{"formula": "CuAu-ordered InGaP2", "sg": "P-4m2", "xc": "r2SCAN", "compressive thermal stress along a per unit temperature rise in a fixed cell at 300 K [MPa/K]": 1.2, "temperature derivative of thermal pressure in the b direction at 300 K [MPa/K]": 1.2, "temperature derivative of thermal pressure in the c direction at 300 K [MPa/K]": 1.2}